DFT results

We ran r²SCAN ΔSCF on r²SCAN+rVV10 geometries on a surface W atom (bonded to 10 W, and to Br of the adsorbate; level with the adsorbate-free surface's top heavy atom; one of 2 alike) beside reacted HBr (split into Br (on W) and H (on W)) on pristine W(110) (θ = 0.88 nm⁻²) (remark: its lab check passed, but had no case like this; other products may be lower) and found that its binding energy Eb of the tungsten 4f7/2 level with respect to the Fermi energy after calibration to one experimental line is 31.21 eV, its binding energy offset of the tungsten 4f7/2 photoemission peak from the substrate's own peak is -0.18 eV, its W 4f7/2 core-level shift excluding final-state screening, relative to the same line of the substrate is 0.02 eV and its final-state contribution to the W 4f7/2 core-level shift relative to the substrate peak is -0.20 eV.